Computed values

## Sc2GeTe [R3m], (11-20) surface, 4.0 Å thick film
MS-B86bl results
remark: doubtful: it includes the strain energy of another functional's geometry
E_surf: 0.9 J/m²